Calculated properties

We ran HSE06 on CaTiNbIr2 (I-4m2) and found that its electronic density of states near the Fermi level (within about 0.2 eV) is 0.517 states/eV per atom. When VTaCSe2 (P3m1) (+1.5% biaxial strain in the (11-20) plane) is calculated with vdW-DF-C09, the electronic density of states near the Fermi level (within about 0.2 eV) is 0.233 states/eV per atom, the E_strain is 3.726 meV atom⁻¹ and the mean biaxial stress (tension positive) is 2.488 GPa. When AlNiZnHf (P63mc, hexagonal) is calculated with HSE06, the electronic density of states near the Fermi level (within about 0.2 eV) is 0.242 states/eV per atom. When NiCoO2 (R-3m) is calculated with LDA, the electronic density of states near the Fermi level (within about 0.2 eV) is 0.611 states/eV per atom and the average Fermi velocity is 1.995 10⁵ m/s. When AlB3N3P (R3m, rhombohedral) is calculated with HSE12s, the electronic density of states near the Fermi level (within about 0.2 eV) is 0.041 states/eV per atom. We ran AM05 on ScMg6Ca (P-6m2, hexagonal) and found that its electronic density of states near the Fermi level (within about 0.2 eV) is 0.810 states/eV per atom. When CoRu4Mo (R3, rhombohedral) is calculated with WC, the electronic density of states near the Fermi level (within about 0.2 eV) is 1.208 states/eV per atom. When Y4AsP2Se (P2/m) (-1.5% biaxial strain in the (001) plane) is calculated with BEEF-vdW, the electronic density of states near the Fermi level (within about 0.2 eV) is 0.224 states/eV per atom, the E_strain is 5.226 meV atom⁻¹ and the mean biaxial stress (tension positive) is -2.371 GPa.